First-principles data

Q: What does r2SCAN meta-GGA give for Al3Cu2CoZrScLi (Pm, No. 6)?
A: The density of states within about 0.2 eV of the Fermi energy is 0.687 states/eV per atom, the modulus of rigidity (Hill average) is 42.19 GPa, the Hill-averaged Young's modulus is 110.7 GPa, the ν_VRH is 0.312, the longitudinal sound velocity vl (polycrystalline) is 5.666 km s⁻¹ and the transverse acoustic velocity vT in polycrystalline form is 2.959 km s⁻¹.

Q: What does DD-PBE0 give for RhSrBaH5 (Imm2, No. 44)?
A: The theoretical band gap is 0.9 eV.

Task: estimate the HSE06 hybrid DFT result for Ni2Se (Cmcm, No. 63) (+1% uniaxial strain along [001]).
Answer: theoretical band gap 0.0 eV

Q: What does DFT-LDA give for CdIn6Sr2 (P-3m1, No. 164) (remark: doubtful: it includes the strain energy of another functional's geometry)?
A: The ΔEf is -0.4 eV per atom.

Task: estimate the SevenNet-0 (machine-learned potential) result for Zn6Ni5Mn (Immm, No. 71).
Answer: lowest zone-centre optic mode frequency (negative when imaginary) 74.28 cm⁻¹

Q: What does SevenNet-l3i5 (machine-learned potential) give for PbNbAs (P4/nmm, No. 129)?
A: The lowest zone-centre optic mode frequency (negative when imaginary) is 31.05 cm⁻¹.

Task: estimate the HSE06 hybrid DFT result for GaInRb2As2O (Cm, No. 8) (at 3 GPa).
Answer: largest Rb–ligand distance in the first coordination shell 3.005 Å and ΔV/V0 -8.191 %

Q: What does MS-B86bl give for VTiAs (P-62m, No. 189)?
A: The theoretical band gap is 0.0 eV.